Computed values

Calculations on a surface Ru atom (bonded to H and 9 Ru, and to C and Si of the adsorbate; level with the adsorbate-free surface's top heavy atom) beside reacted SiMe2Cl2 (split into C2H6ClSi (on Ru) and Cl (on Ru)) on bare (0001)-oriented ruthenium surface (θ = 0.99 nm⁻²) with r²SCAN ΔSCF on r²SCAN+rVV10 geometries (remark: its lab check passed, but had no case like this; other products may be lower) yield a Ru 3d5/2 core-level binding energy (CLBE, Fermi-level reference, aligned to one measured peak) of 279.72 eV, a ΔBE(Ru 3d5/2) vs. the substrate peak of -0.27 eV, a Ru 3d5/2 initial-state shift vs. the substrate line of -0.22 eV and a core-hole screening contribution to the Ru 3d5/2 BE shift relative to the substrate signal of -0.05 eV.